transition-state theory on rev-vdW-DF2//r2SCAN+rVV10 (no better than guessing on published processes) run on bare Ru(0001) versus methylated amorphous SiO2 (a model of SiOCH), with 2.8 Si-CH3 and 1.4 OH per nm², initial uptake of bis(acetylacetonato)dicarbonylruthenium after the inhibitor (dimethylamino)trimethylsilane (100 Pa; a layer with a one-molecule gap in each cell wherever it stays, which leaves SiOCH with none), precursor at 10 Pa (remark: this method missed its lab check on sticking probabilities; first steps on ideal surfaces, not a film's selectivity; one patch of a glass that a learned potential made; the slab may have a lower form; this approach missed its lab check on selectivity; uptake on Ru(0001) may be too high) finished: log10 of the uptake rate on Ru(0001) over that on SiOCH (150 °C) = 12.4, log10 of the uptake rate on Ru(0001) over that on SiOCH (250 °C) = 11.4, log10 of the uptake rate on Ru(0001) over that on SiOCH (350 °C) = 10.7